{"formula": "Hf₃TiGa₂Si₄", "sg": "#8", "xc": "GGA-PBEsol", "energy of formation [eV per atom]": -0.6}
{"formula": "Ta₄NbWP₆", "sg": "#44", "case": "neutral missing phosphorus atom (next to 1 Nb and 5 Ta), simulation box of 36 atoms", "xc": "rev-vdW-DF2", "density of states within about 0.4 eV of the Fermi level [states/eV per atom]": 0.359}
{"formula": "ErPdCu₄", "sg": "#216", "case": "lithium-for-palladium substitution, 1 in every 4 substituted", "xc": "GGA-PBEsol", "density of states within about 0.4 eV of the Fermi level [states/eV per atom]": 1.129, "spin polarisation near the Fermi level [%]": -58.24, "net spin moment of the cell [μB]": 10.56, "largest spin moment on one atom [μB]": 2.619}
{"formula": "MoFe₄", "sg": "#87", "xc": "LDA", "remark": "doubtful", "density of states within about 0.4 eV of the Fermi level [states/eV per atom]": 0.714, "spin polarisation near the Fermi level [%]": 2.74, "largest spin moment on one atom [μB]": 2.262}